Simulation summary

Compound & Symmetry & System & Theory & Remark & Result \\
\hline
a-Ga$_{2}$O$_{3}$ & - & one Ne atom & rev-vdW-DF2 on r2SCAN+rVV10 geometries & not checked against measurements; a learned potential made the glass & solution energy at the lowest site (from the free gas, negative if bound, median over 5 cells) 0.32 eV \\
niobium impurity at the CSL Σ5 (210)[001] symmetric tilt boundary in fcc copper & - & one impurity atom per 0.86 nm² & PBEsol & only its sign in r2SCAN was checked against measurements & Rice-Wang change in the work of separation per solute atom (negative if embrittling) (solute at its most stable site on either fracture surface) 0.20 eV \\
amorphous Ga-Zn oxide (Ga:Zn = 1:2) & - & O atom (bonded to 1 Ga and 3 Zn at 1.84 to 2.05 Å), defect-free, quenched sample 4 & LAK on r2SCAN geometries & such values missed their lab check; a learned potential made the glass & quadrupole coupling C_Q of ¹⁷O -2.00 MHz \\
an O vacancy near the interface of amorphous ZrO2 on amorphous Al2O3 & - & 2.0 Å into the amorphous ZrO2 from interface 1, at a site bonded to 3 Zr & HSE06 & one site in one model & net spin moment (charge state +1) 1 μB; shortest distance across the vacancy, Zr-Zr (charge state +1) 3.56 Å; largest Hirshfeld spin of one atom, on Zr (charge state +1) 0.43 μB \\
monoclinic HfO$_{2}$ & - & defect pair of a W dopant on a Hf site and a Lu dopant on a Hf site (W$_{Hf}$–Lu$_{Hf}$), charge 0, spin 1/2, about C1 symmetry, nucleus: Hf with 7 O at 2.04 to 2.32 Å, 3.41 Å from the atom with the most spin & HSE06 & hardly checked against measurements for such a metal; the isotropic part lacks core polarization & isotropic ¹⁷⁷Hf hyperfine coupling a 7.05 MHz; axial ¹⁷⁷Hf hyperfine coupling b (A∥ = a + 2b) 0.76 MHz \\
ZnTe (F-43m) with a substitutional chlorine concentration of 1.1×10²¹ cm⁻³ (6.25% of the tellurium sublattice) & - & neutral dopants in a periodic supercell, lattice constants fixed at the undoped r2SCAN+rVV10 values, without SOC & HSE06 on r2SCAN geometries & not checked against measurements & shift on doping of the lowest level into which the conduction band edge splits -0.442 eV; spectral weight of the lowest level into which the conduction band edge splits 82 %; shift on doping of the second-lowest level into which the conduction band edge splits 0.615 eV; spectral weight of the second-lowest level into which the conduction band edge splits 11 % \\
In_Al defect 2.1 Å beneath the Al/Ru-terminated (110) surface of RuAl & - & - & rev-vdW-DF2 & - & height of In above the clean surface's top atoms -2.06 Å; displacement of In from the lattice site 0.06 Å; distance from In to the nearest Ru 2.65 Å; distance from In to the nearest Al 2.98 Å; Bader charge of In 0.46 e; largest displacement of a host atom 0.15 Å \\
Mo3Al & Pm-3n & C trapped at a vacancy of Mo, C next to 4 Mo and 2 Al, including the vacancy's formation, C taken from diamond, removed Mo referred to the pure element & PBEsol on rescaled r2SCAN geometries & not checked against measurements & solution energy (without zero-point energy) 4.07 eV \\
amorphous multicomponent oxide with In, Ga and Zn cations in a mole ratio of 2:3:1 & - & Ga atom (bonded to 4 O at 1.84 to 1.88 Å) (the higher in coupling of 2 such), melt-quench model no. 7, without defects & LAK on r2SCAN geometries & such values missed their lab check; a learned potential made the glass & quadrupole coupling C_Q of ⁷¹Ga -13.3 MHz \\
Si2CN4 & Aea2 & vanadium (V, which isn't a vacancy) on C's site & DD-RSH-CAM & a charge may not be stable; this method missed its lab check on levels & zero phonon line (hole capture at charge -1) 4.88 eV; relaxation energy (hole capture at charge -1) 1.93 eV; mean phonon energy (hole capture at charge -1) 100 meV; lower bound on the Huang Rhys factor (hole capture at charge -1) 19.4; classical barrier to nonradiative capture (hole capture at charge -1) 1.12 eV; emission peak if radiative (hole capture at charge -1) 2.95 eV \\
Ir & Fm-3m & cleavage through a sheet of interstitial B in the (111) plane, 3.91 B per nm² or 1 per 4 primitive cells of the plane, neutral cell, cut between atomic planes 2.22 Å apart & r2SCAN & - & rigid separation energy (rigidly separated, far apart) 4.517 J/m² \\
gaseous Y(allyl)3⁺ & - & doublet, cation of: tris(allyl)yttrium & ωB97X-D3(BJ) & - & zero-point energy 5.629 eV \\
4H-SiC & P6$_{3}$mc & defect pair of a Be dopant on a Si site and a B dopant on a C site (Be$_{Si}$–B$_{C}$), 4H polytype, charge -2, spin 1/2, on the hexagonal site of Si and the quasi-cubic site of C, about Cs symmetry, nucleus: Si with 3 C at 1.89 to 1.91 Å and 1 B at 1.91 Å, 1.91 Å from the atom with the most spin & DD-PBE0 on HSE06 geometries & the isotropic part lacks core polarization & isotropic ²⁹Si hyperfine coupling a 20.8 MHz; axial ²⁹Si hyperfine coupling b (A∥ = a + 2b) 1.10 MHz \\
TaSi$_{2}$ & P6$_{2}$22 & P at an interstitial site (P$_{i}$), P2 partial pressure of 1 bar, provided no compound precipitates & RPBE on rescaled r2SCAN geometries & not checked against measurements & log10 of the solubility in P atoms per host atom (100 °C) -51.3; log10 of the solubility in P atoms per host atom (400 °C) -30.8; log10 of the solubility in P atoms per host atom (800 °C) -21.3 \\
individual ruthenium atom adsorbed on the (111) surface of nickel under an equibiaxial compressive strain of 1.5% & - & - & transition-state theory on r2SCAN+rVV10 with RPBE's prefactor & not checked against measurements; only a scale, as the barrier is under 3 kT & rate per path of hopping in the easiest direction (25 °C) 1.5e+11 s⁻¹; rate per path of hopping in the easiest direction (100 °C) 2.6e+11 s⁻¹; rate per path of hopping in the easiest direction (250 °C) 4.6e+11 s⁻¹; rate per path of hopping in the easiest direction (400 °C) 6.4e+11 s⁻¹ \\
first transition state in the aqueous oxidation of the Si-H bond of Si(OH)-H on an edge of a ten-atom cage cut from silicon and capped with H, as on a (100) face (a cluster model of silicon) by H2O2 with HF & - & 3 further explicit waters, etchant at 1 mol/L, its parts already together, multistep oxidation; at this point: Si-O forms and 2 H transfers & B3LYP-D4/C-PCM & - & Si-H distance (bond to the leaving group) 1.493 Å; magnitude of the imaginary frequency 499 cm-1; Si-O distance (forming bond) 1.914 Å; angle between the forming bond and the bond to the leaving group 87 degrees \\
Ag in place of one Si atom 5.1 Å below the Si/Ti-terminated Ti5Si3(0001) surface & - & - & BEEF-vdW on rescaled rev-vdW-DF2 geometries & the same calculation in rev-vdW-DF2 missed its lab check on pure metals & substitution energy (Ag taken from solid Ag, Si returned to solid Si) 3.07 eV \\
Si(100)-(2×1), with one H on each dimer atom & - & reaction Si-H* + Cu(acac)2 → Si-Cu(acac)* + Hacac (ligand exchange on a hydrogen-ended surface), 1.18 nm² cell & transition-state theory on rev-vdW-DF2//r2SCAN+rVV10 & not checked against measurements; crowded by its periodic images & log10 of the rate constant of crossing the barrier in s⁻¹ (from the adsorbed state, 100 °C) -1.0; log10 of the rate constant of crossing the barrier in s⁻¹ (from the adsorbed state, 200 °C) 1.9; log10 of the rate constant of crossing the barrier in s⁻¹ (from the adsorbed state, 300 °C) 3.9; log10 of the rate constant of crossing the barrier in s⁻¹ (from the adsorbed state, 400 °C) 5.2 \\
IrSi & Pnma & F migration by the interstitial mechanism, at rest F takes a site of Si and pushes that atom out, in the fastest direction, along [010] & PBEsol + harmonic transition-state theory on rescaled r2SCAN geometries and vibrations & not checked against measurements; the barrier along one axis is at rougher settings; one hop wasn't confirmed by a DFT saddle, so a barrier may be higher; most of the impurity would be trapped at vacancies, so a measured diffusivity would be lower & log10 of the diffusivity in m²/s (100 °C) -12.7; log10 of the diffusivity in m²/s (400 °C) -10.3; log10 of the diffusivity in m²/s (800 °C) -9.1; activation energy of diffusion (Arrhenius slope at 400 °C) 0.40 eV; log10 of the diffusion prefactor D0 in m²/s (400 °C) -7.2 \\
AlAs & - & defect pair of a Si dopant on an Al site and a C dopant on an As site (Si$_{Al}$–C$_{As}$), charge 0, C3v symmetry, local vibrational mode: the 4th highest of 5 found about its light atoms, 2-fold degenerate, in a phonon gap & r2SCAN & further local modes may be missing & share of the mode's kinetic energy (on an Al 2.09 Å from the defect's C, the highest in share of 3 such) 0.16; share of the mode's kinetic energy (on an Al 2.09 Å from the defect's C, the 2nd highest in share of 3 such) 0.16; share of the mode's kinetic energy (on an Al 2.09 Å from the defect's C, the 3rd highest in share of 3 such) 0.16; share of the mode's kinetic energy (on the defect's C) 0.09; share of the mode's kinetic energy (on the defect's Si) 0.06; share of the mode's kinetic energy (on a nearby As, the higher in share of 2 such) 0.03 \\
wurtzite GaN & P63mc & Sc on Ga's site next to interstitial N, net spin 2 μB at charge +1 and 1 μB at charge 0 & r2SCAN & from an extrapolated curve; such barriers missed their lab check, and real ones can be far lower & classical capture barrier from the configuration-coordinate curves (electron capture at charge +1) 0.03 eV; classical capture barrier from the configuration-coordinate curves (hole capture at charge 0) 0.00 eV \\
ScHBr$_{2}$ + H$_{2}$ → ScH$_{2}$Br + HBr (gas-phase protonolysis) & - & - & PBE0-D3(BJ)//ωB97X-D3(BJ) & the same calculation in ωB97M-V missed its lab check on transition metals' reaction enthalpies & reaction enthalpy at 298 K 217.1 kJ/mol \\
PtAl$_{2}$ & Fm-3m & free-standing (110) nanofilm (thickness 2.92 nm), 14-layer slab at 300 K, current in the [1-10] direction & r2SCAN & not checked against measurements & ballistic conductance per width 26.3 G₀/nm; ballistic conductance per cross-sectional area 0.698 ×10¹⁵ S/m²; ratio to the bulk's ballistic conductance per area 0.784; ratio to the bulk's conductivity (at the same constant relaxation time) 0.639 \\
near-interface H interstitial in the o-Hf$_{0.5}$Zr$_{0.5}$O$_{2}$(100)/a-Al$_{2}$O$_{3}$ stack & - & 0.2 Å into orthorhombic Hf$_{0.5}$Zr$_{0.5}$O$_{2}$ from interface 2, bonded to 1 O in charge state +1 and to 1 Al in charge state -1 & TASK & one site in one model; the H stays a proton, with its electrons on the stack's own atoms; its depth differs with its charge; the same calculation in HSE06 missed its lab check & effective correlation energy U (charge 0) -3.23 eV \\